Calculated properties

Within r2SCAN, Cu substituting for Si at the Σ19 (331)[1-10] symmetric tilt grain boundary in diamond-cubic Si (charge 0, one solute atom per 0.97 nm²) (remark: not checked against measurements) is found to have a solute binding energy at the most stable site relative to a substitutional site in bulk Si, negative if bound of -0.43 eV.